Simulation summary

[DFT (r2SCAN)] HBr-modified Si(100) (1.7 HBr nm⁻² added to the bare p(2×2) buckled-dimer surface), recoil ejection of SiBr from the surface, SiBr group with 3 Si–Si bonds to the solid and its Si at 2.08 Å below the outermost atom, launched as a whole along the outward normal, 1.18 nm² surface cell, T = 0 K (remark: on a coarse k-mesh that may miss the band edges): computed band gap of the slab (before the kick) = 0.78 eV